Computed values

MgPtAgGa (110) (space group F-43m, cubic) (6.7 Å thick layer) was studied in HISS, where its theoretical band gap equals 0.00 eV.

An indium dopant on a tin site in Zn₂SnSe₄ (space group I-42m, tetragonal) (1 out of 5) was studied in LDA (remark: doubtful: it includes the strain energy of another functional's geometry), where its substitution energy equals 0.22 eV.

Within r2SCAN+D3(BJ), a gallium dopant on an antimony site in Sb₂Se₂Te (space group R-3m, rhombohedral) (1 out of 26) is found to have a theoretical widest gap near the Fermi level of 0.703 eV and a theoretical gap between filled and empty levels of 0.703 eV.

Co₄NiSi₁₀ (space group I4/mmm, tetragonal) was studied in LDA, where its density of states within about 0.4 eV of the Fermi level equals 0.296 states/eV per atom.

Mn₃AgN (space group P-4m2, tetragonal) was studied in r²SCAN, where its lattice constant a equals 4.071 Å and its lattice constant c equals 3.949 Å.

Within HSE06, a neutral selenium antisite on the tellurium site (site 3 of 6) in ordered MoS₀.₂₅Se₀.₂₅Te₁.₅ (space group Cm, monoclinic) (supercell size: 24 atoms, reference: pure elements) (remark: doubtful: it includes the strain energy of another functional's geometry) is found to have a formation energy of -0.60 eV.

A neutral tin monovacancy (site 2 of 4) in ordered Sn₀.₅Ge₀.₅Se (space group Cm, monoclinic) (supercell size: 48 atoms, reference: pure elements) was studied in r²SCAN (remark: doubtful: the cells may differ in a second way, such as a distortion that only some of them made, so their differences needn't come from the stated change), where its formation energy equals 0.58 eV.

Within r²SCAN, a scandium dopant on a hafnium site in Ba₃Hf₂O₇ (space group I4/mmm, tetragonal) (1 out of 4) is found to have a lattice constant a of 4.167 Å, a lattice constant c of 21.78 Å, a mean distance from the doped site to its 6 nearest neighbours of 2.113 Å and a change in volume per atom of 0.323 %.

Within r2SCAN+SOC, the (001) surface of HfAg (space group P4/nmm) (13.1 Å film) is found to have a work function of 4.32 eV.

InGaSe3 (space group P21/m) was studied in HSE06+D3(BJ), where its mean electron effective mass equals 0.14 electron masses.

Within PET-MAD-S 1.6 (machine-learned potential), YSc₅P₆ (space group C2/m, monoclinic) is found to have a bulk modulus of 94 GPa.

ZrAu₂Al (110) (space group Fm-3m, cubic) (4.6 Å thick layer) was studied in HSEsol, where its work function equals 4.27 eV.

TiRuO₃ (010) (space group P2₁/m, monoclinic) (11.0 Å thick layer) was studied in PBEsol, where its theoretical smallest direct gap equals 0.192 eV.

The (100) surface of stannite CuZn2InS4 (space group I-42m) (5.4 Å film) was studied in r2SCAN+D3(BJ)-ATM+SOC, where its work function equals 5.87 eV.

Ag₂SiTe₃ (010) (space group Cc, monoclinic) (19.9 Å thick layer) was studied in HISS+SOC (remark: doubtful: it includes the strain energy of another functional's geometry), where its surface energy equals 0.33 J/m².

RuCo₂GeSi₂ (110) (space group P4mm, tetragonal) (6.1 Å thick layer) was studied in HISS, where its net magnetic moment equals 0.38 μB per atom.

Within HSE06, Ir₄CuAl₂Ga (space group Fmm2, orthorhombic) is found to have a density of states within about 0.4 eV of the Fermi level of 0.227 states/eV per atom and an energy of mixing from Ir4CuGa3 and Ir4CuAl3 in the I4/mmm structure of 6.714 meV/atom.

BaCa4Se5 (space group C2/m) was studied in PET-OMAD-S (machine-learned potential), where its formation energy equals -2.02 eV per atom.

A (100) film of CaMgGa2Al (about 11 Å thick, with Ge for the outermost Al) was studied in LDA, where its density of states within about 0.2 eV of the Fermi level equals 0.427 states/eV per atom.

Within r2SCAN+rVV10, Rb₄MnBr₆ (space group R-3c, rhombohedral) is found to have a largest spin moment on one atom of 4.640 μB.

A neutral Al vacancy in ZrIrPdAl (space group F-43m) (32-atom cell, from the pure elements) was studied in PBEsol, where its formation energy equals 2.71 eV.

Within r²SCAN, CrPd2Au (space group P4/mmm) is found to have a lattice constant a of 4.002 Å and a lattice constant c of 3.856 Å.

I substituting for Se (4-fold site) in Ti3Se4 (space group P63/m) (1 in 16) was studied in PBEsol, where its density of states within about 0.4 eV of the Fermi level equals 0.589 states/eV per atom.

A zirconium dopant on a tantalum site (site 3 of 3) in Ta₃TiVC₅ (space group R3m, rhombohedral) (1 out of 12) was studied in BLYP (remark: doubtful: the cells may differ in a second way, such as a distortion that only some of them made, so their differences needn't come from the stated change), where its density of states within about 0.4 eV of the Fermi level equals 0.339 states/eV per atom.